{"compound": "OsNa₂F₆", "space_group": "P3̄1m, no. 162", "system": "Os-189 Moessbauer spectrometry", "method": "r2SCAN", "quadrupole coupling eQV_zz at the Os site [mm/s]": -32.78, "Vzz at the Os nucleus [×10²¹ V/m²]": -46.0, "EFG asymmetry (Os)": 0.00}